Calculated properties

[optB88-vdW//r2SCAN+rVV10] OH-terminated amorphous HfO2 (6.7 OH nm⁻²), full inhibitor layer of hexanethiol (bound by HexSH + OH* → C6H13S* + H2O), 1.19 nm² slab cell, inhibitor loading 4.2 molecules/nm² (remark: r2SCAN+rVV10 missed its lab check on layers' densities and losses; one patch of a glass that a learned potential made; the full layer is unfavourable at 200 °C and 100 Pa): mean reaction energy per molecule = -0.28 eV, adsorption reaction energy of the weakest-bound molecule in the layer (negative = exothermic) = -0.15 eV
[optB88-vdW//r2SCAN+rVV10] OH-terminated amorphous Al2O3 (7.2 OH nm⁻²), full inhibitor layer of chlorotrimethylsilane (bound by SiMe3Cl + H* → SiC3H9* + HCl), 1.11 nm² slab cell, inhibitor loading 2.7 molecules/nm² (remark: r2SCAN+rVV10 missed its lab check on layers' densities and losses; one patch of a glass that a learned potential made; the slab has a lower form): mean reaction energy per molecule = -0.49 eV, adsorption reaction energy of the weakest-bound molecule in the layer (negative = exothermic) = -0.46 eV